Relaxed structures from a DFT study of the aqueous oxidation of the Si-P bond of SiH2(OH)-PH2 (a cluster model of phosphorus-doped silicon) by H2O2 with HF; 3 further explicit waters, its parts already together, multistep oxidation

They can include metastable forms and fragments. Learned potentials proposed many of the starting structures.

The reactants' complex (1 F, 14 H, 6 O, 1 P and 1 Si atoms, singlet), relaxed in B3LYP-D4 in a continuum of water:
23
pbc="F F F"
O -1.492 1.116 0.219
Si -0.803 2.103 -0.92
P 1.374 1.532 -1.195
O 1.465 -1.738 -1.687
O 0.219 -1.786 -2.406
F 1.374 -0.922 2.535
O -1.586 -1.537 -0.361
O -0.415 1.116 2.636
O 0.636 -2.457 0.86
H -1.101 1.136 1.145
H -1.513 1.847 -2.193
H -0.952 3.528 -0.53
H 1.689 2.584 -2.095
H 1.86 2.175 -0.028
H 1.626 -0.766 -1.592
H -0.467 -1.72 -1.687
H 1.057 -1.593 1.794
H -1.667 -0.574 -0.142
H -2.487 -1.888 -0.419
H 0.069 1.939 2.807
H 0.27 0.41 2.636
H -0.288 -2.213 0.6
H 1.131 -2.291 0.023

The products' complex (1 F, 14 H, 6 O, 1 P and 1 Si atoms, singlet), relaxed in B3LYP-D4 in a continuum of water:
23
pbc="F F F"
O -0.595 -1.548 -1.537
Si -0.396 -2.549 -0.28
P 2.742 0.272 -0.399
O 0.115 0.413 2.29
O 1.651 1.165 0.15
F 0.869 -2.064 0.632
O -2.486 0.531 1.439
O -1.982 0.64 -1.264
O -0.039 2.576 -1.466
H 0.672 0.688 1.522
H -1.552 -2.555 0.639
H -0.023 -3.882 -0.785
H 3.837 0.984 -0.917
H 2.332 -0.561 -1.453
H -0.257 3.408 -1.019
H 0.349 -0.518 2.428
H -2.224 0.631 -0.305
H -2.898 -0.319 1.656
H -1.558 0.459 1.781
H -1.341 1.387 -1.354
H 3.298 -0.594 0.555
H -1.13 -0.691 -1.437
H 0.615 2.129 -0.875

An intermediate (1 F, 14 H, 6 O, 1 P and 1 Si atoms, singlet), relaxed in B3LYP-D4 in a continuum of water:
23
pbc="F F F"
O -1.63 -0.758 0.612
Si -2.275 0.28 -0.479
P -0.614 0.805 -1.979
O 0.715 1.163 -1.315
O 2.057 -1.02 -0.405
F 2.434 -0.868 1.943
O 0.014 -2.78 -0.424
O -0.033 0.27 2.391
O 0.568 2.573 1.035
H -0.656 -2.164 -0.051
H -3.349 -0.391 -1.239
H -2.709 1.56 0.124
H -0.484 -0.287 -2.864
H -1.094 1.826 -2.828
H 0.691 2.132 0.16
H 1.626 -0.184 -0.725
H 2.285 -0.924 0.9
H 1.349 -1.714 -0.496
H -0.328 -3.024 -1.298
H -1.005 -0.385 1.325
H 0.822 -0.21 2.356
H 0.183 1.154 2
H 1.434 2.946 1.257

An intermediate (1 F, 14 H, 6 O, 1 P and 1 Si atoms, singlet), relaxed in B3LYP-D4 in a continuum of water:
23
pbc="F F F"
O -1.87 -1.045 0.75
Si -0.907 -1.878 1.873
P 1.099 -1.311 0.596
O 1.766 0.088 0.444
O 0.337 2.228 0.886
F -2.261 -2.446 2.744
O 2.191 0.819 -2.089
O -1.523 1.197 -0.493
O -0.415 0.738 -2.74
H -1.095 1.02 -1.419
H -0.422 -3.248 1.536
H -0.334 -1.136 3.024
H 1.038 -1.918 -0.69
H 2.052 -2.195 1.177
H 2.101 0.572 -1.126
H 0.935 1.42 0.811
H -0.622 1.416 -3.403
H 0.567 0.81 -2.574
H 2.558 1.716 -2.088
H -1.663 0.3 -0.039
H -0.811 1.688 0.083
H 0.104 2.302 1.824
H -2.823 -1.139 0.912

An intermediate (1 F, 14 H, 6 O, 1 P and 1 Si atoms, singlet), relaxed in B3LYP-D4 in a continuum of water:
23
pbc="F F F"
O -0.504 2.146 -1.067
Si -0.784 0.521 -1.693
P -1.934 -0.171 0.205
O 0.793 0.648 2.107
O -1.651 0.56 1.53
F -1.064 -1.196 -2.216
O 1.859 -1.462 1.082
O 0.576 -2.876 -0.866
O 1.455 2.638 0.642
H -1.279 2.721 -0.975
H 0.672 0.268 -1.757
H -1.633 0.952 -2.831
H -3.314 -0.11 -0.098
H -1.759 -1.563 0.358
H 1.144 1.441 1.554
H -0.235 0.609 1.908
H -0.053 -2.324 -1.384
H 1.202 -0.202 1.708
H 1.355 -1.957 0.383
H 0.027 -3.567 -0.465
H 2.087 -2.123 1.753
H 0.741 2.511 -0.05
H 2.297 2.536 0.172

An intermediate (1 F, 14 H, 6 O, 1 P and 1 Si atoms, singlet), relaxed in B3LYP-D4 in a continuum of water:
23
pbc="F F F"
O -0.456 2.112 -1.074
Si -0.754 0.521 -1.728
P -1.85 -0.216 0.199
O 0.731 0.723 2.215
O -1.679 0.617 1.534
F -1.117 -1.194 -2.185
O 1.802 -1.512 1.077
O 0.589 -2.936 -0.959
O 1.529 2.767 0.621
H -1.22 2.704 -0.991
H 0.689 0.232 -1.844
H -1.641 0.957 -2.833
H -3.237 -0.249 -0.022
H -1.548 -1.563 0.471
H 1.122 1.468 1.687
H -0.672 0.694 1.847
H -0.052 -2.376 -1.449
H 1.116 -0.102 1.82
H 1.328 -2.01 0.366
H 0.057 -3.655 -0.587
H 2.058 -2.184 1.726
H 0.829 2.563 -0.054
H 2.373 2.638 0.162

An intermediate (1 F, 14 H, 6 O, 1 P and 1 Si atoms, singlet), relaxed in B3LYP-D4 in a continuum of water:
23
pbc="F F F"
O 0.491 -0.521 0.508
Si -1.745 0.305 0.806
P -1.486 0.868 -1.377
O -3.652 2.075 1.174
O -3.42 0.643 1.123
F 2.43 1.302 -0.287
O 1.023 -1.92 2.778
O 2.392 0.331 -2.498
O 0.961 -1.841 -1.861
H 0.738 -1.008 1.335
H -1.046 1.121 1.819
H -1.881 -1.139 1.077
H -2.367 1.981 -1.323
H -0.309 1.64 -1.205
H -4.126 2.239 0.338
H 1.169 0.176 0.385
H 2.422 0.928 -1.241
H 0.466 -1.594 3.503
H 1.931 -1.826 3.108
H 1.878 0.873 -3.117
H 1.867 -0.511 -2.371
H 0.751 -1.5 -0.958
H 1.513 -2.624 -1.718
